Calculated properties

With TASK, we obtain for the O interstitial near the SiO2/4H-SiC(11-20) interface (1.7 Å into the 4H-SiC from interface 2, bonded to 3 Si at charge +2, bonded to 1 C + 1 Si at charge -2) (remark: one site in one model; a metastable level in HSE06; includes a wider rearrangement of the stack; the same calculation in HSE06 missed its lab check) a transition level above valence band of 4H-SiC (0/-1) of 2.63 eV and a transition level above valence band of 4H-SiC (-1/-2) of 2.64 eV.